Simulation summary

| formula | space group | case | functional | remark | result |
|---|---|---|---|---|---|
| (101)-oriented α-cristobalite SiO$_{2}$ with a single-silanol surface concentration of 4.9 × 10¹⁴ cm⁻² | - | C atom (in C4H11HfO2; bonded to 2 H, O and C; one of 2 alike) of the adsorbed product of the step O-Hf(OEt)3* → O-HfH(OEt)2* + MeCH=O (earlier: Hf(OEt)4 monomer binds at O-H and loses OEt as EtOH), θ = 0.61 nm⁻² | HSE06 ΔSCF on r2SCAN+rVV10 geometries | not checked against measurements; the product may have lower forms | core-level C 1s binding-energy shift (relative to C bonded to 2 H, O and C in gaseous Hf(OEt)4) 0.03 eV |
| bare m-HfO$_{2}$($\bar{1}$11) surface | - | C atom (in C3H8N; bonded to 3 H and N) of the adsorbed product of the step Hf(NEtMe)4 → Hf(NEtMe)3* + NEtMe*, θ = 0.76 nm⁻² | r2SCAN ΔSCF on r2SCAN+rVV10 geometries | not checked against measurements; the product may have lower forms | core-level C 1s binding-energy shift relative to C bonded to 3 H and N in gaseous Hf(NEtMe)4, a mean over 4 such atoms -0.69 eV; initial-state component of the C 1s core-level shift (CLS) with respect to C bonded to 3 H and N in the free Hf(NEtMe)4 molecule, averaged over the 4 such atoms 0.35 eV; ΔBE_final(C 1s) vs. gas-phase TEMAHf, C with 3 H and N neighbours, mean over 4 such atoms -1.04 eV |
| SiO2 on the polar faces of 4H-SiC (model 4) | - | C atom (bonded to 1 C at 1.65 Å and 3 Si at 1.89 to 2.00 Å; 2.1 Å from the defect's centre; 1.3 Å into the 4H-SiC from the interface at the Si face (0001) of 4H-SiC) at a regular C-C bond with added 2 F (charge -2; 0.2 Å into the amorphous SiO2 from the interface at the Si face (0001) of 4H-SiC) in a stack | HSE06 ΔSCF | atoms' shifts narrowly missed their lab check; one small model of the interface; the passivant doesn't stay bonded at the defect | ΔBE(C 1s) vs. the interior average of defect-free 4H-SiC -0.43 eV |
| bare m-ZrO$_{2}$($\bar{1}$11) surface | - | C atom (bonded to O and Co; one of 5 alike) of intact adsorbed dicobalt hexacarbonyl tert-butylacetylene, θ = 0.75 nm⁻² | HSE06 ΔSCF on r2SCAN+rVV10 geometries | not checked against measurements; at best metastable, as a reacted form is lower; less sure, as electrons probably drifted into a level that the hole pulls down | core-level C 1s binding-energy shift (relative to C bonded to O and Co in gaseous CCTBA, a mean over 6 such atoms) -1.21 eV |
| a-Al$_{2}$O$_{3}$ with OH coverage of 7.2 nm⁻² | - | C atom (bonded to H and 2 C; one of 3 alike) of intact adsorbed pyridine, θ = 0.90 nm⁻² | r2SCAN ΔSCF on r2SCAN+rVV10 geometries | not checked against measurements; one small patch, and a learned potential made the glass; the surface is metastable, as it has a lower form | ΔBE(C 1s) relative to C bonded to H and 2 C in gas-phase pyridine, 3-atom average 0.22 eV; initial-state part of the C 1s shift (relative to C bonded to H and 2 C in gaseous pyridine, a mean over 3 such atoms) 1.07 eV; final-state (screening) part of the C 1s shift (relative to C bonded to H and 2 C in gaseous pyridine, a mean over 3 such atoms) -0.85 eV |
| amorphous InGaZnO4 with 6.9 OH per nm² | - | C atom (in C8H19N2Ta; bonded to 2 H, N and C; one of 2 alike) of the adsorbed product of the step O-H* + O-Ta(NtBu)(NEt2)2* → (O)2Ta(NtBu)(NEt2)* + HNEt2 (earlier: Ta(NtBu)(NEt2)3 binds at O-H and loses NEt2 as HNEt2), coverage 0.86 per nm² | PBEsol ΔSCF on r2SCAN+rVV10 geometries | not checked against measurements; one small patch, and a learned potential made the glass; the surface is metastable, as it has a lower form; the product may have lower forms | core-level C 1s binding-energy shift (relative to C bonded to 2 H, N and C in gaseous Ta(NtBu)(NEt2)3, a mean over 6 such atoms) -1.00 eV |
| bare Ru(0001) | - | C atom (in C2H6N; bonded to 3 H and N; one of 2 alike) of the adsorbed product of the step SiMe3(NMe2) → SiMe3* + NMe2*, coverage 0.99 per nm² | PBEsol ΔSCF on r2SCAN+rVV10 geometries | not checked against measurements; the product may have lower forms | core-level C 1s binding-energy shift (relative to C bonded to 3 H and N in gaseous SiMe3(NMe2), after adding the adsorbate-free surface's work function) -0.76 eV |
| β-Si3N4(0001) with 6.0 NH2 and 6.0 NH per nm² | - | C atom (in C4H14N3Ti; bonded to 3 H and N; one of 4 alike) of the adsorbed product of the step N-Ti(NMe2)3* + NH3 → N-Ti(NH2)(NMe2)2* + HNMe2 (earlier: Ti(NMe2)4 binds at N-H and loses NMe2 as HNMe2), coverage 0.67 per nm² | r2SCAN ΔSCF on r2SCAN+rVV10 geometries | not checked against measurements; the product may have lower forms | C 1s core-level shift vs. C bonded to 3 H and N in gas-phase Ti(NMe2)4, averaged over 8 such atoms -1.00 eV; initial-state part of the C 1s shift (relative to C bonded to 3 H and N in gaseous Ti(NMe2)4, a mean over 8 such atoms) -0.08 eV; final-state (screening) part of the C 1s shift (relative to C bonded to 3 H and N in gaseous Ti(NMe2)4, a mean over 8 such atoms) -0.92 eV |
| bare Cu(111) slab | - | C atom (bonded to 2 H, N and C) of intact adsorbed (3-aminopropyl)triethoxysilane, θ = 0.67 nm⁻² | PBEsol ΔSCF on r2SCAN+rVV10 geometries | not checked against measurements | core-level C 1s binding-energy shift (relative to C bonded to 2 H, N and C in gaseous APTES, after adding the adsorbate-free surface's work function) -0.31 eV |
| Si$_{0.5}$Ge$_{0.5}$(100) slab with one Si-bound OH and one Ge-bound H per dimer, alternating between the two sides of the row | - | C atom (in C5H8O2; bonded to 3 H and C; one of 2 alike) of reacted acetylacetone (enol) (inserted into a surface Ge-Si bond), θ = 0.82 nm⁻² | PBEsol ΔSCF on r2SCAN+rVV10 geometries | not checked against measurements; one random arrangement of the alloy; other products may be lower | C 1s chemical shift relative to C bonded to 3 H and C in gas-phase Hacac, mean of 2 such atoms -2.19 eV |
| bare Mo(110) slab | - | C atom (bonded to 3 H and N; one of 9 alike) of intact adsorbed Ta(NMe2)5, θ = 0.89 nm⁻² | RPBE ΔSCF on r2SCAN+rVV10 geometries | not checked against measurements; partly dissociated, with a bond stretched by over 18%; at best metastable, as a reacted form is lower | C 1s XPS chemical shift vs. C bonded to 3 H and N in gas-phase Ta[N(CH3)2]5 (adsorbate-free surface work function added) -0.71 eV |
| Si(100)-(2×1) with two H atoms per dimer, one at each end | - | C atom (in C3H8N; bonded to 3 H and N) of the adsorbed product of the step Si-H* + Hf(NEtMe)4 → Si-NEtMe* + HfH(NEtMe)3, θ = 0.85 nm⁻² | HSE06 ΔSCF on r2SCAN+rVV10 geometries | not checked against measurements; the product may have lower forms | core-level C 1s binding-energy shift relative to C bonded to 3 H and N in gaseous Hf(NEtMe)4, a mean over 4 such atoms -0.61 eV |
| clean AlN(10$\bar{1}$0) | - | C atom (bonded to H and 2 C, and to Al of the surface; C-C 1.41 to 1.48 Å, C-surface Al 2.31 Å) of adsorbed Pt(MeCp)Me3 (with a ligand detached from its metal), θ = 1.08 nm⁻² | PBEsol ΔSCF on r2SCAN+rVV10 geometries | not checked against measurements; partly dissociated, with a bond stretched by over 18% | core-level C 1s binding-energy shift (relative to C bonded to H, 2 C and Pt in gaseous Pt(MeCp)Me3, 1.42, 1.43 and 2.33 Å from its heavy neighbours) -0.78 eV |
| hydroxylated wurtzite ZnO(0001) surface with 5.6 OH per nm² in bridge sites | - | C atom (in C6H16NSi; bonded to H, N and 2 C; one of 2 alike) of reacted SiH3(NiPr2) (split into C6H16NSi (on O) and H (on Zn)), θ = 0.92 nm⁻² | HSE06 ΔSCF on r2SCAN+rVV10 geometries | not checked against measurements; the slab has an unscreened polarization field; other products may be lower | core-level C 1s binding-energy shift (relative to C bonded to H, N and 2 C in gaseous SiH3(NiPr2)) -1.94 eV |
| 4H-SiC | P63mc | interstitial Fe, 4H polytype, charge -2, atom: C with 4 Si at 1.78 to 1.95 Å and 1 Fe at 2.03 Å, 2.0 Å from the defect | r2SCAN ΔSCF | such values missed their lab check | ΔE$_{B}$(C 1s) relative to the same site in the perfect lattice -0.94 eV; C 1s core-level binding energy shift relative to the average over C sites in the perfect crystal -0.97 eV; initial-state term of ΔE$_{B}$(C 1s) (defective minus perfect crystal, same site) -0.76 eV; final-state term of the C 1s CLS (referenced to the equivalent site in the defect-free bulk) -0.18 eV |
| bare cubic TaN(100), distorted | - | C atom (bonded to H, C and N, and to Ta of the surface; one of 2 alike) of intact adsorbed pyrrole, coverage 0.65 per nm² | RPBE ΔSCF on r2SCAN+rVV10 geometries | not checked against measurements; the thin slab distorts; the surface is metastable, as it has a lower form; the slab is probably too thin, so it may be 0.4 eV off | core-level C 1s binding-energy shift (relative to C bonded to H, N and C in gaseous pyrrole, after adding the adsorbate-free surface's work function) -2.51 eV |
| clean Cu$_{2}$O(111) | - | C atom (in C8H21N2Si; bonded to 3 H and C, and to Cu of the surface) of reacted SiH2(NHtBu)2 (split into C8H21N2Si (on Cu and O) and OH (with O from the slab, with no bond to the surface)), θ = 0.81 nm⁻² | PBEsol ΔSCF on r2SCAN+rVV10 geometries | not checked against measurements; another termination may be more stable; the surface is metastable, as it has a lower form; includes a rearrangement of the slab; other products may be lower | core-level C 1s binding-energy shift (relative to C bonded to 3 H and C in gaseous SiH2(NHtBu)2) -0.18 eV |
| clean TiN(100) | - | C atom (bonded to 3 H and Si) of intact adsorbed SiMeCl3, θ = 0.86 nm⁻² | PBEsol ΔSCF on r2SCAN+rVV10 geometries | not checked against measurements; at best metastable, as a reacted form is lower | core-level C 1s binding-energy shift (relative to C bonded to 3 H and Si in gaseous SiMeCl3, after adding the adsorbate-free surface's work function) -3.04 eV |
| (2×2) phase of fcc-site O on Ir(111) at 1/4 ML coverage | - | C atom (bonded to 3 H and Si; one of 3 alike) of intact adsorbed SiMe3(OH), θ = 0.98 nm⁻² | RPBE ΔSCF on r2SCAN+rVV10 geometries | not checked against measurements | core-level C 1s binding-energy shift (relative to C bonded to 3 H and Si in gaseous SiMe3(OH), after adding the adsorbate-free surface's work function) -0.52 eV |